Computed values

rev-vdW-DF2 predicts that Cu(Me-amd) adsorbed on Al-terminated θ-CuAl2(001) precovered with 2.2 Me-amd per nm² (1.83 nm² cell, Me-amd: N,N'-dimethylacetamidinate) (remark: this method missed its lab check on clean surfaces; the surface itself rearranges; it may split as it lands; the layer has a lower arrangement that the search missed) has an energy of adsorption (negative = exothermic) of -4.21 eV.
RPBE-D3//r2SCAN+rVV10 gives HBr/GaP(110), clean surface (adsorbed as the whole molecule, 0.80 per square nanometre) (remark: the same calculation in r2SCAN+rVV10 missed its lab check; at best metastable, as a reacted form is lower in r2SCAN+rVV10) an adsorption energy, defined as E(adsorbate/surface) − E(surface) − E(free adsorbate) of -0.33 eV.
rev-vdW-DF2//r2SCAN+rVV10 predicts that O3 on the fluorinated α-Al2O3 (0001) face with 5.1 on-top F and 5.1 bridging F per square nanometre (adsorbed as the whole molecule, 0.73 per square nanometre) (remark: not checked against measurements) has an adsorption energy, defined as E(adsorbate/surface) − E(surface) − E(free adsorbate) of -0.52 eV.
RPBE//rev-vdW-DF2 gives Al(CH3)3 adsorbed on Al-terminated γ-TiAl(110) precovered with 17.5 Al per nm² (supercell area of 1.37 nm²) (remark: the same calculation in rev-vdW-DF2 missed its lab check on clean surfaces; an adsorbed state may be short-lived) an energy of adsorption (negative = exothermic) of -0.08 eV and an E_ads − E_ads(clean surface), positive if weaker of 0.07 eV.
optB88-vdW//rev-vdW-DF2 predicts that N2H4 adsorbed on Mo(110) precovered with 7.1 CO per nm² (1.12 nm² cell) (remark: the same calculation in rev-vdW-DF2 missed its lab check on clean surfaces) has an energy of adsorption (negative = exothermic) of -2.34 eV and an E_ads − E_ads(clean surface), positive if weaker of -0.63 eV.
HSE06-D3//r2SCAN+rVV10 gives O3 on GaN(0001) with one in four top Ga atoms left bare and the other three H-capped (adsorbed as the whole molecule, 0.95 per square nanometre) (remark: not checked against measurements; the program warned about an electronic state; the gap nearly closes, so it's sensitive to the cell and method; the slab has an unscreened polarization field; at best metastable, as a reacted form is lower in r2SCAN+rVV10; a bond of the surface opens) an adsorption energy, defined as E(adsorbate/surface) − E(surface) − E(free adsorbate) of -0.78 eV.
optB88-vdW//rev-vdW-DF2 gives SiH3Cl adsorbed on Ni/Si-terminated NiSi(111) precovered with 1.9 Me-amd per nm² (1.54 nm² cell, Me-amd: N,N'-dimethylacetamidinate) (remark: the same calculation in rev-vdW-DF2 missed its lab check on clean surfaces; an adsorbed state may be short-lived; the search may have missed a lower arrangement of the layer) an energy of adsorption (negative = exothermic) of -0.60 eV.
r2SCAN+rVV10 gives GaEt3 adsorbed on aminated monoclinic HfO2(001), with 3.8 bridging NH2 and 3.8 bridging OH per nm² (adsorbed as the whole molecule, 0.95 per square nanometre) (remark: not checked against measurements; the surface is metastable, as it has a lower form) an adsorption energy, defined as E(adsorbate/surface) − E(surface) − E(free adsorbate) of -1.28 eV.
HSE06-D3//r2SCAN+rVV10 gives SiH2(NHtBu)2 adsorbed on a free monolayer of MoS2, with one top S in 16 missing (coverage 0.72 per nm², intact) (remark: not checked against measurements) an adsorption energy, defined as E(adsorbate/surface) − E(surface) − E(free adsorbate) of -0.99 eV.
rev-vdW-DF2 predicts that Al(C2H5)3* on acac-precovered NiAl(110) (mixed Al–Ni termination, 1.2 acac ligands/nm²) (1.64 nm² cell, acac: acetylacetonate) (remark: this method missed its lab check on clean surfaces) has an energy of adsorption (negative = exothermic) of -1.25 eV.
r2SCAN+rVV10//rev-vdW-DF2 predicts that a NH3 surface species on ScSi(010) with Sc and Si in the topmost layer (axis lengths c < a < b) (remark: the same calculation in rev-vdW-DF2 missed its lab check) has an energy of adsorption (negative = exothermic) of -1.09 eV.
RPBE-D3//r2SCAN+rVV10 gives adsorption system of Mo(CO)6 on hydroxylated In2O3(111) (bixbyite), 3.4 bridging OH nm^-2 (adsorbed as the whole molecule, 0.56 per square nanometre) (remark: not checked against measurements) an adsorption energy, defined as E(adsorbate/surface) − E(surface) − E(free adsorbate) of -0.34 eV.
HSE06-D3//r2SCAN+rVV10 gives Pt(MeCp)Me3 adsorbed on fluorinated rutile TiO2(110), with 5.2 terminal F and 5.2 bridging F per nm² (adsorbed as the whole molecule, 0.87 per square nanometre) (remark: not checked against measurements; its spin isn't that in which it was relaxed; the program warned about an electronic state; the gap nearly closes, so it's sensitive to the cell and method; depends on the slab's thickness; the surface is metastable, as it has a lower form) an adsorption energy, defined as E(adsorbate/surface) − E(surface) − E(free adsorbate) of -0.74 eV.
r2SCAN+rVV10//rev-vdW-DF2 predicts that N2H4 adsorbed on CH2CHCH2-precovered Rh(211) with 2.8 CH2CHCH2 per nm² (supercell area of 1.07 nm²) (remark: the same calculation in rev-vdW-DF2 missed its lab check on clean surfaces; the slab's lower magnetic state isn't used) has an energy of adsorption (negative = exothermic) of -1.52 eV and an E_ads − E_ads(clean surface), positive if weaker of 0.45 eV.
rev-vdW-DF2//r2SCAN+rVV10 predicts that HCOOH on wurtzite ZnO(0001) hydroxylated with 5.6 bridging OH per square nanometre (adsorbed as the whole molecule, 0.92 per square nanometre) (remark: not checked against measurements; the slab has an unscreened polarization field; at best metastable, as a reacted form is lower in r2SCAN+rVV10; a bond of the surface opens) has an adsorption energy, defined as E(adsorbate/surface) − E(surface) − E(free adsorbate) of -1.26 eV.
rev-vdW-DF2 gives Si3H8 adsorbed on Si-terminated tetragonal WSi2(112) precovered with 6.4 Br per nm² (1.24 nm² cell) (remark: this method missed its lab check on clean surfaces; the surface itself rearranges; the layer has a lower arrangement that the search missed) an energy of adsorption (negative = exothermic) of -0.44 eV and an E_ads − E_ads(clean surface), positive if weaker of 0.10 eV.